DFT results

a-Al₂O₃ (7.2 OH/nm²), reaction [C5H7O2]* + Mo(cht)(CO)3 → [C5H7O2]Mo(cht)(CO)2* + CO (Mo(cht)(CO)3 = tricarbonyl(cycloheptatriene)molybdenum) at a full inhibitor layer of acetylacetone (enol) (bound by Hacac + OH* → C5H7O2* + H2O; 3.6 per nm²), less one molecule per cell,, 1.11 nm² supercell by r2SCAN+rVV10 (remark: not checked against measurements; one patch of a glass that a learned potential made; the slab has a lower form) => reaction energy from the separated reactants to the adsorbed products 0.48 eV, ΔE_rxn (separated reactants → separated products) 0.80 eV
HfF₄ bulk (space group C2/c), etch reaction HfF4(s) + CH4(g) → HfF3(CH3)(g) + HF(g) by ωB97M-V//r2SCAN+rVV10 (remark: only r2SCAN+rVV10 has a lab check's verdict) => overall energy of reaction per atom etched 4.98 eV
amorphous InGaZnO₄ (a-InGaZnO₄), Ga atom (bonded to 4 O at 1.83 to 1.90 Å), quenched, defect-free, sample ID 1 by r2SCAN with semicore states (remark: such values missed their lab check; a learned potential made the glass) => ⁷¹Ga quadrupole coupling C_Q (eQV_zz/h) -16.8 MHz
rearranged SbH₂Cl⁺ → SbHCl⁺ + H (gas phase) by ωB97M-V//ωB97X-D3(BJ) (remark: not checked against measurements) => reaction energy for dissociation at 0 K 2.04 eV
NMe3 adsorbed on bare C54-TiSi2(001), molecular adsorption, coverage 0.64 nm⁻² by r2SCAN+rVV10 (remark: the thin slab distorts; the surface is metastable, as it has a lower form) => Bader charge on the adsorbate (net, positive for electron loss) -0.03 e, ΔWF on adsorption -0.57 eV
wurtzite aluminum nitride (space group P6₃mc), point defect Si_Al, charge 0, spin 1/2, about Cs symmetry, nucleus: Al with 4 N at 1.88 to 1.90 Å, 3.15 Å from the atom with the most spin by r2SCAN on HSE06 geometries (remark: this charge is never the stable one) => ²⁷Al quadrupolar coupling constant -2.06 MHz, N↑ − N↓ in the atom's Voronoi cell 0.020 electrons
gas-phase dissociative ionization e⁻ + AlMe2(OiPr) → AlMe2 + OiPr⁺ (rearranged) + 2 e⁻ by CCSD(T)//ωB97X-D3(BJ) (remark: not checked against measurements) => thermochemical threshold at 0 K 10.85 eV
amorphous indium-zinc oxide (1:3 In:Zn), O atom (of those within 4 Å) whose 1s level changes most at an O vacancy (charge 0) by LAK with a full core hole on r2SCAN geometries (remark: such values missed their lab check; a learned potential made the glass; most sites may ionize in a larger cell; some sites aren't minima in HSE06; some sites include a lasting rearrangement of the glass) => E_onset(defect) − E_onset(defect-free) for the O K edge of the same atom, averaged over the 3 sites bound to 3 In and 1 Zn -0.48 eV, E_onset(defect) − E_onset(defect-free) for the O K edge of the same atom, averaged over the 8 sites bound to 1 In and 3 Zn -0.32 eV, shift of the onset of the O K-edge absorption (relative to the same atom without the defect, mean over the 3 sites where it's bonded to 4 Zn) -0.11 eV, O K-edge absorption centroid shift relative to the same atom without the defect, averaged over 16 sites -0.02 eV, shift in the centre of gravity of the O K-edge absorption with respect to the same atom in the absence of the defect, minimum across 16 sites -0.34 eV, first-moment (centroid) shift ΔE of the O K-edge absorption versus the same atom in the defect-free host, highest of 16 sites 0.15 eV
amorphous In-Ga-Zn oxide (In:Ga:Zn = 2:2:1), In atom (bonded to 6 O at 2.11 to 2.40 Å), defect-free, quenched sample 3 by r2SCAN (remark: such values missed their lab check, which had only other elements; a learned potential made the glass) => nuclear quadrupole interaction constant C_Q(¹¹⁵In) -238 MHz, EFG asymmetry parameter η 0.23
amorphous Ga₂O₃ (a-Ga₂O₃), O atom (neighbours Ga at 1.81 Å (which has 4 O), Ga at 1.85 Å (4 O), Ga at 2.01 Å (4 O); 2.73 Å from the defect) at an O vacancy (charge +1; the missing O was bonded to 3 Ga; nearest metals Ga at 1.7 Å, Ga at 1.9 Å, Ga at 2.5 Å, Ga at 3.0 Å and Ga at 3.5 Å) by HSE06 on r2SCAN geometries (remark: not checked against measurements; a learned potential made the glass; this form is never the stable one in HSE06) => ¹⁷O a_iso -37.9 MHz, principal ¹⁷O HFCC (smallest in magnitude) -27.2 MHz, ¹⁷O hyperfine coupling A_yy (intermediate-magnitude principal value) -27.3 MHz, ¹⁷O hyperfine principal value (largest in magnitude) -59.2 MHz
β-ZrF4(100) with one added ZrF4 unit, reaction Zr* + 4 F* + Hacac(g) → ZrF3(acac)(g) + HF(g) at the added Zr atom (originally bonded to 6 F), 1.54 nm² cell by r2SCAN+rVV10 (remark: this method missed its lab check on which materials etch) => overall energy of reaction per atom etched 1.81 eV
wurtzite BeO with Zn on 8.33% of the cation sites, stress-free, one quasi-random Be44Zn4O48 cell, single domain by HSE06 (remark: not checked against measurements) => second-order elastic constant C11 420 GPa, second-order elastic constant C12 131 GPa, second-order elastic constant C13 101 GPa, second-order elastic constant C33 449 GPa, second-order elastic constant C44 131 GPa
monoclinic HfO2 (space group P21/c), interstitial Au, charge +2, spin 1/2, about Ci symmetry, nucleus: O with 3 Hf at 2.03 to 2.14 Å, 4.75 Å from the atom with the most spin, mean of 2 alike by r2SCAN on HSE06 geometries (remark: this charge is never the stable one; in a test radical the isotropic part was over 25% off the all-electron value) => isotropic ¹⁷O hyperfine constant A_iso -3.33 MHz, ¹⁷O axial hyperfine parameter b with A∥ = a + 2b -1.43 MHz
H-terminated 4H-SiC(0001) (one H per surface Si), reacted O3 (split into OH (with H from the slab, on Si) and HO2 (with H from the slab, on Si)), 1.02 nm⁻² coverage by r2SCAN on r2SCAN+rVV10 geometries (remark: other products may be lower) => vacuum level (VL) shift due to the adsorbate, referenced to the adsorbate-free surface -0.10 eV
amorphous Ga-Zn oxide (Ga:Zn = 2:1), O atom (neighbours Ga at 1.85 Å (which has 4 O), Zn at 1.91 Å (4 O), Ga at 1.92 Å (5 O); 2.63 Å from the defect) at an O vacancy (charge +1; the missing O was bonded to 3 Ga; nearest metals Ga at 1.9 Å, Ga at 2.1 Å, Ga at 2.4 Å, Ga at 2.8 Å and Zn at 3.1 Å) by LAK on r2SCAN geometries (remark: not checked against measurements; a learned potential made the glass; this form is never the stable one in HSE06) => ¹⁷O a_iso -44.5 MHz, principal ¹⁷O HFCC (smallest in magnitude) -31.7 MHz, ¹⁷O hyperfine coupling A_yy (intermediate-magnitude principal value) -32.4 MHz, ¹⁷O hyperfine principal value (largest in magnitude) -69.5 MHz
S at a Σ = 11 (113)[1-10] symmetric tilt GB in body-centred cubic Mo, Γ = 1/0.99 atoms/nm² by r2SCAN (remark: only its sign was checked against measurements) => solute-induced change in the work of separation per solute atom in the Rice-Wang model, solute staying where cleavage leaves it (negative = embrittling) -1.75 eV, Δ(2γ_int), solute left at its as-cleaved site -0.28 J/m2